Density: theory against experiment

trigonal Cs3Bi2Br9: expt.: 4.65 g/cm³ | calculated: DFT-PBE 4.32 g/cm³; HSE06+D3 4.9 g/cm³; hybrid DFT (HSE06) 4.427 g/cm³; DFT-PBEsol 4.795 g/cm³; DFT (r2SCAN) 4.58 g/cm³
W2B (I4/mcm): expt.: 17.14 g/cm³ (γ, tetragonal); 17.09 g/cm³; 17.13 g/cm³ (X-ray density) | calculated: DFT (LDA) 17.63 g/cm³; DFT (r2SCAN) 17.09 g/cm³; DFT-PBEsol 17.27 g/cm³; r2SCAN+rVV10 17.19 g/cm³; DFT-PBE 16.86 g/cm³
CeAl2 (Fd-3m): expt.: 4.924 g/cm³ (X-ray density) | calculated: DFT (r2SCAN) 5.05 g/cm³; DFT-PBE 5.11 g/cm³
Te2I (Pnma): expt.: 5.86 g/cm³ (single crystal, observed density, direct density measurement) | calculated: r2SCAN+rVV10 5.71 g/cm³
P (P-1): expt.: 1.88 g/cm³ (β white, low-temperature phase, actual measurement temperature unclear) | calculated: HSE06+D3 2.24 g/cm³
chalconatronite (Na2Cu(CO3)2·3H2O): expt.: 2.27 g/cm³ (chalconatronite); 2.305 g/cm³ (chalconatronite, calculated from unit cell, synthetic, X-ray density); 2.314 g/cm³ (single crystal); 2.31 g/cm³ (chalconatronite, calculated from X-ray cell) | calculated: r2SCAN+U+rVV10 2.41 g/cm³; r2SCAN+rVV10 2.41 g/cm³
SrCu2O2 (I41/amd): expt.: 5.51 g/cm³ (single crystal, direct density measurement) | calculated: DFT-PBEsol 5.73 g/cm³; DFT-PBE 5.392 g/cm³; r2SCAN+rVV10 5.71 g/cm³; hybrid DFT (HSE06) 5.513 g/cm³; DFT (r2SCAN) 5.61 g/cm³
trigonal Te (P3121): expt.: 6.24 g/cm³ (hexagonal-rhombohedral, 293 K); 6.2 g/cm³ (trigonal); 6.25 g/cm³ (hexagonal-rhombohedral); 6247 kg/m³, or 6.247 g/cm³ (hexagonal) | calculated: r2SCAN+D4 6.08 g/cm³; DFT (LDA) 6.743 g/cm³; DFT-PBE 6.056 g/cm³; r2SCAN+rVV10 6.19 g/cm³; DFT-PBEsol 6.616 g/cm³
Hf2Be17 (R-3m): expt.: 4.78 g/cm³ (rhombohedral, X-ray density) | calculated: DFT (r2SCAN) 4.83 g/cm³
CsYZnSe3 (Cmcm): expt.: 4.864 g/cm³ (orthorhombic, single crystal, 153 K, X-ray density) | calculated: r2SCAN+rVV10 4.9 g/cm³; DFT (r2SCAN) 4.75 g/cm³; DFT-PBE 4.64 g/cm³; hybrid DFT (HSE06) 4.7 g/cm³
Zn8O2(BO3)3(OH)3 (R32): expt.: 3.956 g/cm³ (X-ray density, X-ray diffraction) | calculated: r2SCANh 3.89 g/cm³; DFT (r2SCAN) 3.87 g/cm³
RbSmGeSe4 (P212121): expt.: 4.95 g/cm³ (orthorhombic, calculated from X-ray cell) | calculated: HSE06+D3 5.21 g/cm³; r2SCAN+rVV10 4.98 g/cm³